Simulation summary

Compound; Space group; Method; Result
AgGa11O17; Cmcm; DFT-r2SCAN; calculated band gap 2.29 eV
tetragonal In4SbAs2P; No. 111; DFT-r2SCAN; volume 29.4 Å³ per atom